With DFT-PBEsol, we obtain for TaN(001)/m-HfO2(001)/TaN(001) stack with an interstitial N (2.2 Å from the electrode's outer plane at interface 1, 7.5×10¹³ per cm²) (remark: one site in one model; includes another atom's leaving its site; includes a wider rearrangement of the stack; another form of the defect shifts it differently; only its sign was checked against measurements) a ΔΦ_e, positive for increasing effective work function of 0.02 eV.

Calculations on N interstitial in a stack of monoclinic ZrO2(010) between two TiN(001) electrodes (2.0 Å from the electrode's outer plane at interface 1, 9.2×10¹³ per cm²) with DFT-r2SCAN (remark: one site in one model; the defect moves or rebonds away from this site; only its sign was checked against measurements) yield a ΔΦ_e, positive for increasing effective work function of 0.40 eV.

Calculations on an O vacancy in a stack of orthorhombic Hf0.5Zr0.5O2 between TiN(111) electrodes with 5.6 more O per nm² (4.0 Å from the electrode's outer plane at interface 2, in the orthorhombic Hf0.5Zr0.5O2, at a site bonded to 2 Hf + 2 Zr, 6.3×10¹³ per cm²) with LAK (remark: one site in one model; the oxide holds a little charge at the Fermi level; only its sign was checked against measurements) yield a ΔΦ_e, positive for increasing effective work function of 0.01 eV.

Calculations on O interstitial in an W(110)/amorphous HfO2/W(110) stack (2.2 Å from the electrode's outer plane at interface 2, 8.8×10¹³ per cm²) with DFT-HSE06 (remark: one site in one model; includes another atom's leaving its site; includes a wider rearrangement of the stack; another form of the defect shifts it differently; only its sign was checked against measurements) yield a ΔΦ_e, positive for increasing effective work function of 0.13 eV.

With DFT-r2SCAN, we obtain for a Ru vacancy in a stack of amorphous HfO2 between Ru(0001) electrodes (4.2 Å inside the electrode from interface 1, at a site bonded to 12 Ru, 10.5×10¹³ per cm²) (remark: one site in one model; only its sign was checked against measurements) a ΔΦ_e, positive for increasing effective work function of -0.03 eV.

With DFT-HSE06, we obtain for O_i in a TiN(001)/a-Al2O3/TiN(001) stack with 5.2 extra O atoms/nm² (3.2 Å inside the electrode from interface 1, 8.6×10¹³ per cm²) (remark: one site in one model; only its sign was checked against measurements) a ΔΦ_e, positive for increasing effective work function of -0.06 eV.

With LAK, we obtain for F on O's site in a stack of orthorhombic Hf0.5Zr0.5O2 between W(001) electrodes with 6.0 more O per nm² (1.9 Å from the electrode's outer plane at interface 2, at a site bonded to 1 Hf + 2 W, 7.5×10¹³ per cm²) (remark: one site in one model; only its sign was checked against measurements) a ΔΦ_e, positive for increasing effective work function of -0.05 eV.

Calculations on O on N's site in a stack of monoclinic HfO2(010) between TiN(001) electrodes with 3.7 more O per nm² (in the electrode's outer plane at interface 1, at a site bonded to 5 Ti, 9.4×10¹³ per cm²) with DFT-PBEsol (remark: one site in one model; only its sign was checked against measurements) yield a ΔΦ_e, positive for increasing effective work function of -0.02 eV.

With DFT-HSE06, we obtain for Al on Si's site in a stack of amorphous SiO2 between Mo(110) electrodes with 1.8 more O per nm² (3.2 Å from the electrode's outer plane at interface 1, in the amorphous SiO2, at a site bonded to 4 O, 8.9×10¹³ per cm²) (remark: one site in one model; includes a wider rearrangement of the stack; only its sign was checked against measurements) a ΔΦ_e, positive for increasing effective work function of 0.25 eV.

With LAK, we obtain for O_i in a stack of amorphous SiO2 between W(110) electrodes at 1.8 excess O per square nanometre (3.6 Å inside the electrode from interface 1, 8.8×10¹³ per cm²) (remark: one site in one model; only its sign was checked against measurements) a ΔΦ_e, positive for increasing effective work function of 0.04 eV.

With DFT-r2SCAN, we obtain for TaC(001)/m-HfO2(001)/TaC(001) stack with an interstitial H (3.8 Å inside the electrode from interface 2, 7.5×10¹³ per cm²) (remark: one site in one model; only its sign was checked against measurements) a ΔΦ_e, positive for increasing effective work function of 0.01 eV.

With LAK, we obtain for interstitial F in a stack of monoclinic HfO2(001) between Ti3AlC(001) electrodes (4.1 Å inside the electrode from interface 1, 7.5×10¹³ per cm²) (remark: one site in one model; only its sign was checked against measurements) a ΔΦ_e, positive for increasing effective work function of -0.01 eV.

With DFT-r2SCAN, we obtain for O on N's site in a stack of amorphous HfO2 and amorphous SiO2 between TiN(001) electrodes with 1.7 more O per nm² (4.2 Å inside the electrode from interface 1 (with the amorphous HfO2), at a site bonded to 6 Ti, 8.6×10¹³ per cm²) (remark: one site in one model; only its sign was checked against measurements) a ΔΦ_e, positive for increasing effective work function of 0.00 eV.

With LAK, we obtain for F on O's site in a stack of amorphous SiO2 between Pt(111) electrodes (2.2 Å from the electrode's outer plane at interface 1, at a site bonded to 2 Pt + 1 Si, 9.9×10¹³ per cm²) (remark: one site in one model; includes a wider rearrangement of the stack; run without spin; only its sign was checked against measurements) a ΔΦ_e, positive for increasing effective work function of -0.18 eV.

Calculations on Mg on Al's site in a stack of amorphous Al2O3 between Mo(110) electrodes (2.9 Å from the electrode's outer plane at interface 1, at a site bonded to 4 O, 8.9×10¹³ per cm²) with DFT-PBEsol (remark: one site in one model; includes another atom's leaving its site; includes a wider rearrangement of the stack; another form of the defect shifts it differently; only its sign was checked against measurements) yield a ΔΦ_e, positive for increasing effective work function of -0.15 eV.

With DFT-r2SCAN, we obtain for a V_O in a stack of (010) m-HfO2 between Mo(110) electrodes (4.0 Å from the electrode's outer plane at interface 1, in the monoclinic HfO2, at a site bonded to 4 Hf, 9.4×10¹³ per cm²) (remark: one site in one model; only its sign was checked against measurements) a ΔΦ_e, positive for increasing effective work function of 0.00 eV.